Simulation summary

Calculations on intermetallic La₄Pt₉Ga₂₄ in No. 12 with r2SCAN yield a bulk modulus B_0 of 119 GPa. With PBEsol, we obtain for intermetallic Ir₆BeZnGa₄ in No. 99 a bulk modulus B_0 of 251 GPa. With r2SCAN, we obtain for the sodium tungsten oxide NaWO₃ in No. 2 a bulk modulus B_0 of 134 GPa. Calculations on the thallium magnesium indium telluride TlMg₃In₅Te₁₂ in No. 82 with r²SCAN+rVV10 yield a bulk modulus B_0 of 27 GPa. With r2SCAN, we obtain for KIr4GaAl2Ge in P4/nmm a bulk modulus B_0 of 41 GPa. With r2SCAN, we obtain for H4 Hf5 S2 in No. 139 a bulk modulus B_0 of 117 GPa. With r²SCAN+rVV10, we obtain for Ba3Ag4 in C2/m a bulk modulus B_0 of 26 GPa. Experimentally, CsNO3 (P31) has a bulk modulus of 19.2 GPa. Calculations on phase II cesium nitrate with r²SCAN+rVV10 yield a bulk modulus B_0 of 25 GPa. Calculations on BeSi2C3 in P63/mmc with r2SCAN yield a bulk modulus B_0 of 228 GPa. Calculations on intermetallic Zr₅In₄ in No. 123 with r2SCAN yield a bulk modulus B_0 of 98 GPa. With r²SCAN+rVV10, we obtain for Au3 Pb7 Pt7 Sc3 Sn3 Th1 Zr6 in No. 160 a bulk modulus B_0 of 124 GPa. Calculations on the platinum indium germanide Pt₃In₃Ge₄ in No. 229 with r2SCAN yield a bulk modulus B_0 of 114 GPa. Calculations on Ag8 Ga7 Mn1 O8 S7 Se1 in No. 1 with r2SCAN yield a bulk modulus B_0 of 37 GPa. Calculations on the cobalt nickel boride CoNiB in No. 127 with r2SCAN yield a bulk modulus B_0 of 273 GPa. With r2SCAN, we obtain for Mg6Ti9N16 in P2/m a bulk modulus B_0 of 201 GPa. With r²SCAN+rVV10, we obtain for the yttrium scandium carbide YSc₇C₆ in No. 146 a bulk modulus B_0 of 114 GPa.